Computed values

r2SCAN ΔSCF on r2SCAN+rVV10 geometries run on C-type (bixbyite) In2O3(111) without adsorbates, surface In atom (bonded to 4 O, and to O of the adsorbate; 0.9 Å below the adsorbate-free surface's top heavy atom) beside adsorbed atomic O, coverage = 0.56/nm2 (remark: its calibration, in a metal, may not carry over; a bond of the surface opens) finished: E_B(In 3d5/2) (adsorbate-free surface E_vac = 0, calibrated to one experimental line) = 449.08 eV